Computed values

harmonic transition-state theory on rev-vdW-DF2 predicts that MoOF₄* → MoOF₃* + F* on Mo(110) precovered with 7.1 CH₃/nm² (simulation cell of 1.12 nm² in the surface plane) (remark: this method missed its lab check on clean surfaces' barriers; the layer rearranges into a higher form than its reference, and a lower one may exist; the barrier may be too high, as the path starts above the reactants' lowest state; may be too fast, as any rise to the separated fragments isn't counted) has a 200 °C forward rate constant, log10(k/s⁻¹) of 8.2, a 300 °C forward rate constant, log10(k/s⁻¹) of 9.0 and a 400 °C forward rate constant, log10(k/s⁻¹) of 9.6. harmonic transition-state theory on r2SCAN+rVV10//rev-vdW-DF2 predicts that the elementary step CoCl₂* → CoCl* + Cl* on CoSi(100) (Co/Si termination, Si precoverage 13.7 nm⁻²) (simulation cell of 1.17 nm² in the surface plane) (remark: the same calculation in rev-vdW-DF2 missed its lab check on clean surfaces' barriers; it may split as it lands; the saddle has no imaginary mode on a rigid slab; the slab's lower magnetic state isn't used) has a 200 °C forward rate constant, log10(k/s⁻¹) of 10.5, a 300 °C forward rate constant, log10(k/s⁻¹) of 10.9 and a 400 °C forward rate constant, log10(k/s⁻¹) of 11.1.